Calculated properties

RPBE//rev-vdW-DF2 predicts that the CH2CO* + O* → CHCO* + OH* step on the (111) surface of Rh (remark: a lower path, on which other bonds change too, may exist) has an activation barrier from the separately adsorbed reactants of 1.32 eV.
r²SCAN+rVV10//rev-vdW-DF2 gives the reaction CH3CH* + O* → CH2CH* + OH* on Mo(321) (remark: the same calculation in rev-vdW-DF2 missed its lab check) an activation barrier from the separately adsorbed reactants of 1.16 eV.
optB88-vdW//rev-vdW-DF2 predicts that the reaction Ru(Me-amd)2* + H* → Ru(Me-amd)* + HMe-amd* on Ru(10-15) (HMe-amd: N,N'-dimethylacetamidine, Me-amd: N,N'-dimethylacetamidinate) (remark: the same calculation in rev-vdW-DF2 missed its lab check; the barrier may be far too high, as the path may not begin at the reactant's lowest pose) has an activation barrier from the separately adsorbed reactants of 1.43 eV.
r²SCAN+rVV10//rev-vdW-DF2 gives the CH3CH2C(O)CHCCHC* + O* → CH3CH2C(O)CHCCC* + OH* step on the (211) surface of Ir (remark: the same calculation in rev-vdW-DF2 missed its lab check) an activation barrier from the separately adsorbed reactants of 2.38 eV.
rev-vdW-DF2 predicts that the conversion of TaNI2* + H* to TaNI* + HI* on the N termination of ε-TaN(10-11) (remark: this method missed its lab check; only an estimate, as no saddle converged) has an activation barrier from the separately adsorbed reactants of 2.48 eV.